Simulation summary

[HSE12s] Cu4AuSn in C2: calculated band-gap energy = 0.0 eV
[HSE06] ScPtAgAl in F-43m, cubic: calculated band-gap energy = 0.0 eV
[RS-DDH] Cu2SiSe2S in Cmc21, orthorhombic: calculated band-gap energy = 1.6 eV
[evGW0@r²SCAN] ordered Rb0.5K0.5N3 in I422, tetragonal: calculated band-gap energy = 7.4 eV
[HSE06] Pd3S in Cmcm, orthorhombic, uniaxial strain ε = +1.5% along [100]: calculated band-gap energy = 0.0 eV
[r²SCAN] Y3B in R-3m: calculated band-gap energy = 0.0 eV
[MS2] Au3AgIn5 in I-4m2, tetragonal: calculated band-gap energy = 0.0 eV
[CAM-B3LYP] GeAsSe in Pnna: calculated band-gap energy = 5.1 eV